First-principles data

At the MACE-MPA-0 (machine-learned potential) level, cubic NaAg₃HfS₄ in P4̄3m shows a shear modulus (VRH average) of 14.94 GPa, a Hill Young's modulus E_H of 38.82 GPa, a single-crystal elastic constant C11 of 57.19 GPa, a single-crystal elastic constant C12 of 19.61 GPa, a single-crystal elastic constant C44 of 12.82 GPa and a Hill-averaged Poisson ratio of 0.299.

At the PET-OMat-S+D3(BJ) (machine-learned potential) level, tetragonal Cs₂SiCl₅Br in I4mm (remark: without LO-TO splitting) shows a highest optical phonon frequency at Γ of 393 1/cm.